First-principles data

RPBE ΔSCF on r2SCAN+rVV10 geometries predicts that a Cl atom (in Cl3Mo; bonded to Mo, and to Mo of the surface) of the adsorbed product of the step MoCl4* → MoCl3* + Cl* (earlier: MoCl5 dissociates at its bond to Cl) on clean Mo(110) (0.89 nm⁻² coverage) (remark: its lab check passed, but had no case like this; the product may have lower forms) has a Cl 2p3/2 core-level binding energy relative to E_F (calibrated against one experimental peak) of 198.65 eV. transition-state theory on HSE06-D3(BJ)//r2SCAN+rVV10 predicts that the etch step *TiF + HF(g) → *TiF-F + H (on 1 O) (HF splitting its H-F bond; once the site has reacted with 1 HF) on pristine tetragonal SrTiO₃(001) with TiO₂ termination (1.21 nm² supercell) (remark: not checked against measurements; a barrierless path may exist; a higher saddle may lie on the way; a lower path may exist; a surface atom is also pulled from its site) has a log10 of the pseudo-first-order rate constant in s⁻¹ per free site, from the gas at 1 Torr and 250 °C of 0.5, a log10 of the pseudo-first-order rate constant in s⁻¹ per free site, from the gas at 1 Torr and 600 °C of 1.1, a lg(k/s⁻¹) at 25 °C, reactant already adsorbed of -5.7, a lg(k/s⁻¹) at 250 °C, reactant already adsorbed of 2.2 and a lg(k/s⁻¹) at 600 °C, reactant already adsorbed of 6.4.